First-principles data

formula, space group, case, functional, formation enthalpy [eV]
TlCuSe, P4/nmm, "neutral Tl vacancy, 24-atom cell, from the pure elements", r2SCAN+rVV10, 0.55